First-principles data

Sb substituting for Sn in a sheet of TiSn2S6 (1 in 6) was studied in SCAN (remark: doubtful), where its total spin moment ms of the cell equals 0.500 Bohr magnetons and its maximum local spin moment equals 0.069 Bohr magnetons. Within DFT-LDA, WMoTe4 (Pm) is found to have an electronic DOS in a window of about ±0.4 eV centered on the Fermi energy of 0.334 states/eV per atom. Within DFT (PBEsol), CdHgSTe(11-20) surface (P3m1, trigonal) (6.6 Å thick) is found to have an EA of 4.2 eV. When ZnS (F-43m) is measured, a = 5.409 Å (sphalerite, 298 K) and the density is 4.09 g/cm³ (β, 300 K). zinc-blende ZnS (F-43m, cubic) was studied in r2SCAN meta-GGA, where its unit-cell parameter a equals 5.389 angstrom, its theoretical density equals 4.135 g/cc, its average nearest-neighbour interatomic distance equals 2.334 angstrom and its minimum distance between any two atoms equals 2.334 angstrom. HfSnSi2O8 (P-1, triclinic) was studied in SevenNet-l3i5 (machine-learned potential), where its aggregate shear-wave velocity VS equals 4.260 km s⁻¹ and its Debye temperature ΘD from the average sound velocity equals 651.0 K. Ge6SiC3 (Cm, monoclinic) was studied in PET-OMat-S (machine-learned potential), where its isotropic shear modulus μ (Hill approximation) equals 75.59 GPa, its Young's modulus E in the Hill approximation equals 185.3 GPa, its max. Γ phonon freq. (computed cell) equals 703.0 cm⁻¹ and its formation energy referenced to the Cm phases of Ge3Si2 and Ge3C2 equals -20.98 meV per atom. Within PBE0@PBE, a neutral O vacancy (site 5 of 6) in ZnMg5O6 (Cm, monoclinic) (36 atoms per supercell) is found to have a calculated largest gap near EF of 3.505 eV and a calculated electronic gap between occupied and empty levels of 3.505 eV. Within DFT (PBEsol), the (010) surface of TiTaSi4 (Amm2) (7.1 Å film) is found to have a surface energy σ of 2.0 J m⁻². Within MACE-MPA-0 (machine-learned potential), a Sn dopant on a Si site in PdHfSi (Pnma, orthorhombic) (on 1 of 8 sublattice sites) is found to have an energy of substitution of 1.5 eV. A B dopant on a C site in GeSiCSn (P3m1, trigonal) (dopant: B, 25%) was studied in PBE+D3(BJ), where its electronic DOS in a window of about ±0.4 eV centered on the Fermi energy equals 0.121 states/eV per atom. Within r2SCAN meta-GGA, F substituting for O (next to 2 Ta and 1 Y) in YScTa2O8 (P2) (6.25% F) (remark: doubtful) is found to have a maximum local spin moment of 0.269 Bohr magnetons. TiHf2Pb3O9 (P3m1, trigonal) was studied in PBE+U, where its electron effective mass m* equals 0.32 m₀. The (0001) surface of Mg3Au (P63/mmc) (4.3 Å film) was studied in DFT (PBE), where its surface energy σ equals 0.8 J m⁻². Cd2NF(11-20) surface (R-3m, rhombohedral) (5.2 Å thick) was studied in RPBE, where its electronic DOS in a window of about ±0.2 eV centered on the Fermi energy equals 0.470 states/eV per atom. Al2Ru(110) surface (I4/mmm, tetragonal) (13.4 Å thick) was studied in DFT (PBEsol) (remark: doubtful: it includes the strain energy of another functional's geometry), where its surface energy σ equals 2.0 J m⁻². Within DFT (PBEsol), a neutral C vacancy (next to 3 Mo and 3 W) in MoWTiC2 (R3m, rhombohedral) (35 atoms per supercell) is found to have an electronic DOS in a window of about ±0.4 eV centered on the Fermi energy of 0.540 states/eV per atom. Within PW91, Ta2WSi6 (C222) (remark: doubtful: it includes the strain energy of another functional's geometry) is found to have a formation energy from the elements of -0.3 eV per atom. Within PBE+D4, a neutral Zn-on-Mg antisite in MgZnSi2O6 (R3) (40-atom cell, from the pure elements) (remark: doubtful: it includes the strain energy of another functional's geometry) is found to have a defect formation energy of 2.7 eV. NiSi2(110) surface (Fm-3m, cubic) (9.6 Å thick) was studied in DFT-LDA (remark: doubtful), where its electronic DOS in a window of about ±0.2 eV centered on the Fermi energy equals 0.336 states/eV per atom. Experimentally, CsCl (Pm-3m) has an ionisation energy of 7.71 eV (photoelectric threshold). rock-salt CsCl(110) surface (7.5 Å thick) was studied in WC, where its valence band maximum below the vacuum level equals 5.0 eV. Within PBE+D3(BJ), a two-dimensional structure of PAsO4 (Pnma, orthorhombic) (3L) is found to have a cleavage energy of 0.9 J m⁻². Within r²SCAN+D3(BJ)-ATM, a (10-10)-oriented film of PtPd3Te4 (thickness ≈ 7 Å) is found to have an electronic DOS in a window of about ±0.2 eV centered on the Fermi energy of 0.463 states/eV per atom. Within DFT (PBEsol), Zn2SeTe (P2, monoclinic) is found to have a volume per atom of 23 Å³ per atom. An In dopant on a Cd site in alpha-CdSO4 (Pmn21, orthorhombic) (on 1 of 4 sublattice sites) was studied in DFT (PBE) (remark: doubtful), where its total spin moment ms of the cell equals 0.329 Bohr magnetons and its maximum local spin moment equals 0.078 Bohr magnetons. Within DFT (PBE), BiSn(100) surface (I-4m2, tetragonal) (15.5 Å thick) is found to have a calculated band gap of 0.0 eV. The (010) surface of TiAlAs (Fdd2) (4.4 Å film) was studied in revPBE, where its electronic DOS in a window of about ±0.2 eV centered on the Fermi energy equals 0.737 states/eV per atom. Within DFT (PBEsol), a neutral Rh vacancy in Rh3Hf (Pm-3m, cubic) (32 atoms per supercell) is found to have an electronic DOS in a window of about ±0.4 eV centered on the Fermi energy of 0.966 states/eV per atom. NiCo3Si2 (Pm, monoclinic) was studied in r2SCAN meta-GGA, where its mean interatomic distance between silicon and its 10 nearest neighbouring atoms equals 2.394 angstrom. Within DFT (PBEsol), a neutral Br-on-I antisite defect in a sheet of La2C2IBr (24 atoms per supercell) is found to have a work function φ of 4.7 eV. Ga2CO (R3m, rhombohedral) was studied in DFT (PBE), where its electronic DOS in a window of about ±0.4 eV centered on the Fermi energy equals 0.110 states/eV per atom. A W dopant on a Ta site in Ta2O5 (Cmmm, orthorhombic) (dopant: W, 25%) was studied in r2SCAN meta-GGA (remark: doubtful), where its total spin moment ms of the cell equals 0.315 Bohr magnetons and its maximum local spin moment equals 0.236 Bohr magnetons. A Hf dopant on an Y site in M'-TaYO4 (on 1 of 4 sublattice sites) was studied in DFT (PBEsol) (remark: doubtful), where its energy of substitution equals 2.1 eV.